First-principles data

compound; symmetry; system; theory; remark; result
initially bare NiAl(110), after adsorbing 17.3 Br per nm²; -; 0.92 nm² cell; r2SCAN+rVV10; a rebuilt layer, which a real surface needn't reach; "mean Bader charge before the modification (lifted surface Al bonded to 4 Br of the added atoms) 1.51 e; mean Bader charge after the modification (lifted surface Al bonded to 4 Br of the added atoms) 2.36 e"
reaction CpH* → (Cp)* + H* on Si-terminated IrSi(011) (axes b < a < c); -; -; RPBE//rev-vdW-DF2; not checked against measurements; reaction energy (each species adsorbed separately) 0.34 eV
Al7BN8; Cm; chlorine interstitial, an ordered alloy; r²SCAN; the guest may have taken a host atom's site; "Bader charge of the Cl atom (defect charge +2) -0.93 e; Bader charge of the Cl atom (defect charge +1) -0.93 e"
*SiHBr2 → *SiHBr + *Br on t-WSi2(112) (tetragonal phase, Si-terminated); -; -; r2SCAN+rVV10//rev-vdW-DF2; "the same calculation in rev-vdW-DF2 missed its lab check; no saddle, as the path falls straight to the products; the top lies below the separated reactants or products"; energy of the proposed path's top above the adsorbed reactant -0.06 eV